At the scalar-relativistic PBE0 level, the Se–Pd pair (neutral atoms, isolated) (lowest-energy electronic solution found, head-on encounter, energy as ECM) (remark: not checked against measurements) shows an apsis of the collision at 1 eV of 1.774 angstrom, an apsis of the collision at 3 eV of 1.700 angstrom, an apsis of the collision at 10 eV of 1.550 angstrom, an apsis of the collision at 30 eV of 1.356 angstrom, an apsis of the collision at 100 eV of 1.114 angstrom and an apsis of the collision at 300 eV of 0.888 angstrom. At the scalar-relativistic MP2 level, an isolated pair of neutral K and Ni atoms (lowest electronic state found, head-on collision, by centre-of-mass energy) (remark: not checked against measurements; less sure, as one determinant describes the pair poorly) shows an apsis of the collision at 1 eV of 1.882 angstrom and an apsis of the collision at 3 eV of 1.656 angstrom. At the scalar-relativistic MP2 level, the Sc–Ga pair (neutral atoms, isolated) (lowest-energy electronic solution found, head-on encounter, energy as ECM) (remark: not checked against measurements) shows an apsis of the collision at 1 eV of 2.058 angstrom, an apsis of the collision at 3 eV of 1.832 angstrom, an apsis of the collision at 10 eV of 1.542 angstrom, an apsis of the collision at 30 eV of 1.274 angstrom, an apsis of the collision at 100 eV of 0.993 angstrom and an apsis of the collision at 300 eV of 0.739 angstrom. According to scalar-relativistic Hartree-Fock, an isolated pair of neutral As and Y atoms (lowest electronic state found, head-on collision, by centre-of-mass energy) (remark: not checked against measurements) has an apsis of the collision at 1 eV of 2.077 angstrom, an apsis of the collision at 3 eV of 1.956 angstrom, an apsis of the collision at 10 eV of 1.708 angstrom, an apsis of the collision at 30 eV of 1.435 angstrom, an apsis of the collision at 100 eV of 1.125 angstrom and an apsis of the collision at 300 eV of 0.855 angstrom. At the scalar-relativistic LDA level, the As–Os pair (neutral atoms, isolated) (lowest-energy electronic solution found, head-on encounter, energy as ECM) (remark: not checked against measurements; lacks spin-orbit coupling, which matters here) shows an apsis of the collision at 1 eV of 1.676 angstrom, an apsis of the collision at 3 eV of 1.635 angstrom, an apsis of the collision at 10 eV of 1.530 angstrom, an apsis of the collision at 30 eV of 1.368 angstrom, an apsis of the collision at 100 eV of 1.131 angstrom and an apsis of the collision at 300 eV of 0.903 angstrom. At the scalar-relativistic MP2 level, the Li–Cd pair (neutral atoms, isolated) (lowest-energy electronic solution found, head-on encounter, energy as ECM) (remark: not checked against measurements) shows an apsis of the collision at 1 eV of 2.058 angstrom, an apsis of the collision at 3 eV of 1.714 angstrom, an apsis of the collision at 10 eV of 1.319 angstrom, an apsis of the collision at 30 eV of 1.017 angstrom, an apsis of the collision at 100 eV of 0.741 angstrom and an apsis of the collision at 300 eV of 0.513 angstrom. At the scalar-relativistic ωB97M-V level, an isolated pair of neutral Nb and Xe atoms (lowest electronic state found, head-on collision, by centre-of-mass energy) (remark: not checked against measurements) shows an apsis of the collision at 1 eV of 2.412 angstrom, an apsis of the collision at 3 eV of 2.185 angstrom, an apsis of the collision at 10 eV of 1.892 angstrom, an apsis of the collision at 30 eV of 1.597 angstrom, an apsis of the collision at 100 eV of 1.272 angstrom and an apsis of the collision at 300 eV of 0.979 angstrom. According to scalar-relativistic CCSD(T), an isolated pair of neutral Cr and Sn atoms (lowest electronic state found, head-on collision, by centre-of-mass energy) (remark: not checked against measurements) has an apsis of the collision at 1000 eV of 0.610 angstrom and an apsis of the collision at 3000 eV of 0.4302 angstrom. According to scalar-relativistic Hartree-Fock, an isolated pair of neutral Ir and Hg atoms (lowest electronic state found, head-on collision, by centre-of-mass energy) (remark: not checked against measurements; lacks spin-orbit coupling, which matters here) has an apsis of the collision at 1 eV of 2.370 angstrom, an apsis of the collision at 3 eV of 2.146 angstrom, an apsis of the collision at 10 eV of 1.877 angstrom, an apsis of the collision at 30 eV of 1.601 angstrom and an apsis of the collision at 100 eV of 1.293 angstrom. At the scalar-relativistic LDA level, an isolated pair of neutral Na and Ti atoms (lowest electronic state found, head-on collision, by centre-of-mass energy) (remark: not checked against measurements) shows an apsis of the collision at 1000 eV of 0.4092 angstrom and an apsis of the collision at 3000 eV of 0.2535 angstrom. At the scalar-relativistic MP2 level, the Mn–Ru pair (neutral atoms, isolated) (lowest-energy electronic solution found, head-on encounter, energy as ECM) (remark: not checked against measurements) shows an apsis of the collision at 1 eV of 1.804 angstrom, an apsis of the collision at 100 eV of 0.998 angstrom, an apsis of the collision at 300 eV of 0.798 angstrom and an apsis of the collision at 3000 eV of 0.4173 angstrom. According to scalar-relativistic PBE0, the Pd–Ag pair (neutral atoms, isolated) (lowest-energy electronic solution found, head-on encounter, energy as ECM) (remark: not checked against measurements) has an apsis of the collision at 1 eV of 2.038 angstrom, an apsis of the collision at 3 eV of 1.909 angstrom, an apsis of the collision at 10 eV of 1.699 angstrom, an apsis of the collision at 30 eV of 1.467 angstrom, an apsis of the collision at 100 eV of 1.191 angstrom and an apsis of the collision at 300 eV of 0.938 angstrom. According to scalar-relativistic PBE0, the H–Y pair (neutral atoms, isolated) (lowest-energy electronic solution found, head-on encounter, energy as ECM) (remark: not checked against measurements) has an apsis of the collision at 1000 eV of 0.1792 angstrom and an apsis of the collision at 3000 eV of 0.0947 angstrom. At the scalar-relativistic r2SCAN level, the Ba–Re pair (neutral atoms, isolated) (lowest-energy electronic solution found, head-on encounter, energy as ECM) (remark: not checked against measurements) shows an apsis of the collision at 300 eV of 1.014 angstrom, an apsis of the collision at 1000 eV of 0.762 angstrom and an apsis of the collision at 3000 eV of 0.562 angstrom. According to scalar-relativistic PBE0, the Ti–Co pair (neutral atoms, isolated) (lowest-energy electronic solution found, head-on encounter, energy as ECM) (remark: not checked against measurements) has an apsis of the collision at 1 eV of 1.470 angstrom, an apsis of the collision at 3 eV of 1.393 angstrom, an apsis of the collision at 10 eV of 1.260 angstrom, an apsis of the collision at 30 eV of 1.096 angstrom, an apsis of the collision at 100 eV of 0.884 angstrom and an apsis of the collision at 300 eV of 0.691 angstrom. At the scalar-relativistic Hartree-Fock level, the Mn–Os pair (neutral atoms, isolated) (lowest-energy electronic solution found, head-on encounter, energy as ECM) (remark: not checked against measurements) shows an apsis of the collision at 300 eV of 0.851 angstrom, an apsis of the collision at 1000 eV of 0.641 angstrom and an apsis of the collision at 3000 eV of 0.4632 angstrom.